DFT results

Crystal, Symmetry, Functional, Volume per atom [Å3/atom]
La2CoNiTe6, "R-3, rhombohedral", GGA-PBE, 26